Computed values

Task: estimate the HSE06 hybrid DFT result for Mg on Al's site next to Mg on Al's site in wurtzite AlN (space group P63mc) (in its lowest form at each charge) (remark: not checked against measurements).
Answer: transition level above valence band (+1/0) 0.05 eV, pressure coefficient of the transition level's height above the valence band (+1/0) -4 meV/GPa and pressure coefficient of the transition level's depth below the conduction band (+1/0) 48 meV/GPa

Q: What does HISS give for Al replacing Zr near the interface of an amorphous ZrO2 layer on amorphous Al2O3 (1.3 Å from interface 1 in a-ZrO2, coordinated by 7 O) (remark: one site in one model; a metastable level in HSE06; involves a charge at which the stack's own anions bond to each other; not converged with the cell's size; the same calculation in HSE06 missed its lab check)?
A: The transition level above valence band of amorphous ZrO2 (+1/0) is 3.10 eV.

Task: estimate the RPBE//rev-vdW-DF2 result for AlCl* → Al* + Cl* on Al/Rh-terminated RhAl(110) with 7.9 P/nm² preadsorbed (simulation cell of 1.01 nm² in the surface plane) (remark: the surface itself rearranges; the layer rearranges into a lower form than its reference; the layer has a lower arrangement that the search missed; the barrier may be too high, as the path starts above the reactants' lowest state; counts from the reactant's rearranged layer; the top may be too high, as its layer is in a higher form than the reactant's; the search may have missed a lower arrangement of the layer).
Answer: activation barrier from the adsorbed reactant 2.17 eV

Task: estimate the LDA on r2SCAN+rVV10 geometries result for an unsupported 6-cation-layer Hf0.5Zr0.5O2 (-111) slab cleaved from the monoclinic P21/c phase (Hf/Zr alternating planes, bare surfaces, 1 Ba_Hf and 1 V_O per 44 Å² cell, dopants in the central layers) (remark: not checked against measurements).
Answer: solution energy (taking up rock-salt BaO and giving off monoclinic HfO2) 1.693 eV per Ba and magnitude of the change on doping in the vacuum-level step 0.24 eV

Q: What does RPBE//r2SCAN+rVV10 give for the ligand transfer O* + SO2Cl2 → O-SO2Cl* + Cl*, which hands Cl to a top Co atom (originally bonded to 5 O) on CoO (100) surface, no adsorbates (lateral cell area of 1.42 nm²) (remark: not checked against measurements; includes a rearrangement of the surface)?
A: The reaction energy (from the separated reactants to the product) is -1.09 eV.

Task: estimate the harmonic transition-state theory on RPBE//rev-vdW-DF2 result for the surface reaction NH3_ads → NH2_ads + H_ads on Mo(321) with 2.7 × 10¹⁴ cm⁻² of preadsorbed CH2CHCH2 (simulation cell of 1.11 nm² in the surface plane) (remark: any barrier to entering the layer is left out).
Answer: log10 of the reaction probability per collision from the gas (300 °C, if the layer doesn't block it) -7.0

Q: What does rev-vdW-DF2 give for the band of the C-Si stretch of SiH3 bonded to C (mixed with the skeletal bend at C bonded to four Si; one mode per cell) at the reacting site after the step SiH4(g) → SiH3* + H* (at the two atoms of one dimer (bare Si and bare C)) on bare silicon (001) surface with a 2×1 reconstruction (lateral cell size 2.4 nm²) (remark: another conformer than in r2SCAN+rVV10; the product may have lower forms)?
A: The harmonic wavenumber is 723 cm-1.

Q: What does B3LYP-D4/C-PCM give for the fourth transition state in the aqueous cleavage of the Ge-N bond of GeF3-NHGe(OH)3 (a cluster model of the oxidised surface of a nitride of Ge) by water (3 further explicit waters, in pure water, associative path; at this point: Ge-O forms)?
A: The Ge-N distance (bond to the leaving group) is 2.022 Å, the magnitude of the imaginary frequency is 64 cm-1, the Ge-O distance (forming bond) is 3.235 Å and the angle between the forming bond and the bond to the leaving group is 93 degrees.

Q: What does DD-PBE0 on HSE06 geometries give for a V_O-Sc_Zr pair in baddeleyite (zirconium(IV) oxide) (charge 0, spin 1/2, on the O site with 3 Zr at a mean 2.09 Å, about C1 symmetry, nucleus: Zr with 6 O at 2.04 to 2.26 Å, with the most spin) (remark: hardly checked against measurements for such a metal; much of the isotropic part may be the PAW potential's error; the isotropic part is numerically unsure by about 3 MHz; the orbital term is left out, and may be large; the isotropic part lacks core polarization)?
A: The isotropic ⁹¹Zr hyperfine coupling a is -83.0 MHz.

Q: What does HSE06 hybrid DFT give for a Fe_Ga-Al_Ga pair in wurtzite gallium mononitride (total magnetization (μB): 5 for q = 0, 4 for q = -1)?
A: The mass-weighted displacement ΔQ between the charge states (0/-1) is 0.90 amu^½ Å and the largest displacement of an atom between the charge states (0/-1) is 0.09 Å.

Task: estimate the HSE06 ΔSCF on r2SCAN+rVV10 geometries result for an S atom (in C2H5S; bonded to C, and to C of the surface; accepting an H bond from O) of reacted EtSH (split into C3H8S (with CH3 from the slab, with no bond to the surface) and H (on O)) on OCH3-functionalized α-cristobalite SiO2(101) (4.9 groups/nm²) (coverage 0.61 × 10¹⁴ cm⁻²) (remark: not checked against measurements; other products may be lower).
Answer: core-level S 2p3/2 binding-energy shift (relative to S bonded to H and C in gaseous EtSH) -1.06 eV

Task: estimate the LAK on r2SCAN geometries result for an O atom (bonded to 1 In, 1 Ga and 2 Zn; to 1 Ga and 2 Zn without the defect; 2.94 Å from the defect) at interstitial H (charge -1; as H on metal; nearest metals Zn at 1.6 Å, In at 2.0 Å, Zn at 2.4 Å, Zn at 2.6 Å and Zn at 3.2 Å) in amorphous mixed oxide of indium, gallium and zinc in the atomic proportions 5:1:6 (remark: such values missed their lab check; a learned potential made the glass; usually not the lowest form at this charge; includes a lasting rearrangement of the glass).
Answer: quadrupole coupling C_Q of ¹⁷O 2.10 MHz

Q: What does HISS give for a Ga vacancy with added 2 H near the interface of Al2SiO5 on GaN(0001) (3.5 Å into the GaN from interface 1, the Ga face, (0001), of GaN against Al2SiO5) (remark: one site in one model; not checked against measurements)?
A: The binding energy (positive if bound) relative to 2 free H atoms (charge 0 before and after) is 9.72 eV, the binding energy (positive if bound) relative to 2 free H atoms (charge -1 before and after) is 9.99 eV and the binding energy (positive if bound) relative to 2 free H atoms (Fermi level at the CBM of GaN) is 7.11 eV.

Q: What does r2SCAN on HSE06 geometries give for a P_Si-B_Si pair in orthorhombic Si2N2O (disilicon dinitride oxide) (space group #36) (defect charge -1, electron spin 1/2, point symmetry ~C1) (remark: this charge is never the stable one)?
A: The net spin on all the B atoms is 0.06 electrons, the net spin on all the N atoms is 0.26 electrons, the net spin on all the O atoms is 0.14 electrons, the net spin on all the P atoms is 0.41 electrons and the net spin on all the Si atoms is 0.12 electrons.

Q: What does r2SCAN meta-GGA give for self-trapped holes (a peroxide at charge +2) in amorphous InGaZnO4 (cooled at 270 K/ps) (EF at the CBM, relative to the defect-free film) (remark: a learned potential made the glass; not checked against measurements, and a related check on crystals missed)?
A: The standard deviation over sites at the top of the valence band of the formation energy (charge +2) is 0.34 eV.

Q: What does optB88-vdW//rev-vdW-DF2 give for the reaction Ti(N(CH3)2)4* → Ti(CH3NCH2)(N(CH3)2)3* + H* on Si-terminated C54-TiSi2(111) precovered with 3.9 N(CH3)2 per nm² (simulation cell of 1.82 nm² in the surface plane) (remark: the same calculation in rev-vdW-DF2 missed its lab check on clean surfaces' barriers; the search may have missed a lower arrangement of the layer; it binds differently on the clean surface)?
A: The energy of the transition state less that on the clean surface, both relative to the gas is 1.45 eV.